DFT results

Within PBEsol, FeNbB3 (Cmcm, orthorhombic) (wavelength: 450, thickness: 10) is found to have a R(450 nm) of 53 %, a plasmonic quality factor −ε1/ε2 at 450 nm of 0.00, a CIELAB L* of 80, a redness (a*) of 1, a color coordinate b* of 3 and a C*ab of 4.